DFT results

The (10-10) surface of Mg3PdGa2Al3 [P-62m] (11.9 Å film) was studied in r2SCAN, where its surface energy equals 1.04 J/m2. The (001) surface plane of Nb₄InTe₄Se₄ [F4̄3m, cubic] (16.5 Å thick film) was studied in r2SCAN+D3(BJ)-ATM (remark: doubtful: it includes the strain energy of another functional's geometry), where its surface energy equals 0.31 J/m2.